Calculated properties

Calculations on RhBaAsO6 in #149 (temperature: 300 K) with r²SCAN yield a median phonon group velocity (heat-carrying modes, minimum-κ direction) of 2.0 km/s and a median relaxation time τ of the heat carriers in the most thermally resistive direction of 14 ps.
Calculations on ULiN2 in #141 (temperature: 300 K) with r²SCAN yield a phonon thermal conductivity along the a axis of 9.7 W/m-K, a lattice contribution to the b-axis thermal conductivity of 9.7 W/m-K and a κL,c of 12 W/m-K.